Compound  Symmetry  Theory  Result
Mo2InLiO8  C2/c, #15  r2SCAN shifted to the HSE06 gap  direct absorption edge (α = 1 μm⁻¹) 4.41 eV; calculated blueshift of the absorption onset from the bandgap 0.11 eV; direct absorption edge (α = 10 μm⁻¹) 4.57 eV; direct contribution to the absorption coefficient at 589 nm 0.00 per μm; theoretical maximum power conversion efficiency of a 0.5 μm thick solar cell from direct absorption 0.0 %
AlGaCs2Se4  C2, #5  r2SCAN+rVV10  CBM effective mass 0.63 m₀
Rb3TlO2  Pmmn  r2SCAN+rVV10  m*_h,a 1.5 m₀; hole effective mass along [010] 26 m₀; c-axis hole mass m_h,c 32 m₀
C16H17NO4SZn  P21, #4  r2SCAN+rVV10  Bader volume averaged over N sites 12.1 Å^3; Bader volume averaged over H sites 6.3 Å^3; Bader volume averaged over Zn sites 10.2 Å^3; Bader volume averaged over C sites 10.1 Å^3; Bader volume averaged over O sites 15.4 Å^3; Bader volume averaged over S sites 15.9 Å^3